Computed values

Al2Zn2Y (I4/mmm) by PBEsol => min. optical phonon freq. at Γ (imag. as negative) 101.6 cm-1
TiHf3CN3 (Pmmm) by HSE06 => min. optical phonon freq. at Γ (imag. as negative) 114.8 cm-1
ZnTi2Ge3 (Amm2), biaxially strained by +2% in the (100) plane, cell otherwise fixed by r2SCAN => min. optical phonon freq. at Γ (imag. as negative) 79.59 cm-1
In4AlGaN6 (Pm), +2% uniaxial strain along [100] by PBEsol => min. optical phonon freq. at Γ (imag. as negative) 75.52 cm-1
PCl3 (phosphorus trichloride) (P6_3) by PET-MAD-S 1.6+D3(BJ) (machine-learned potential) => min. optical phonon freq. at Γ (imag. as negative) 47.67 cm-1
Lu4C2SbAs (P-6m2) by PET-OMat-S (machine-learned potential) => min. optical phonon freq. at Γ (imag. as negative) 42.59 cm-1
Ta2NbHfGe2 (Cmcm) by r2SCAN => min. optical phonon freq. at Γ (imag. as negative) -42.89 cm-1
ordered BeHg2Te0.5Se2.5 (Cm) by r2SCAN => min. optical phonon freq. at Γ (imag. as negative) 24.49 cm-1
AlKS2 (I-4m2) by PET-MAD-S 1.6 (machine-learned potential) => min. optical phonon freq. at Γ (imag. as negative) 110.6 cm-1, direction-averaged lattice contribution to the thermal conductivity at 300 K 6.164 W/mK, in-plane (⊥ c) lattice thermal conductivity at 300 K 8.098 W/mK, lattice thermal conductivity κL along c at 300 K 2.296 W/mK, orientation-averaged phonon thermal conductivity at 300 K for isotopically pure material 6.257 W/mK
GaB2 (P6/mmm), on the lattice of AlB2 by HSE06 => min. optical phonon freq. at Γ (imag. as negative) 188.4 cm-1
PdVGeSi (Pmn2_1) by PBEsol => min. optical phonon freq. at Γ (imag. as negative) 101.5 cm-1
V6Sn2O (P-3m1) by PBEsol => min. optical phonon freq. at Γ (imag. as negative) 125.3 cm-1, ρab (phonon-limited, 300 K) 80.87 μΩ cm, ρph(300 K) along c 36.28 μΩ cm, total EPC strength λ 0.311, electronic MFP λe (T = 300 K) 3.802 nm
Sb3Se2 (R-3m), -3.6% biaxial strain in the (0001) plane by HSE06 => min. optical phonon freq. at Γ (imag. as negative) 30.67 cm-1
In2CuSbSe2 (I-4m2) by PBEsol => min. optical phonon freq. at Γ (imag. as negative) 32.69 cm-1
In2Rh (Cmc2_1), -1.5% uniaxial deformation along [001] by MACE-MPA-0 (machine-learned potential) => min. optical phonon freq. at Γ (imag. as negative) 34.49 cm-1
Be2Sn2P3Bi (C2) by PBEsol => min. optical phonon freq. at Γ (imag. as negative) 70.07 cm-1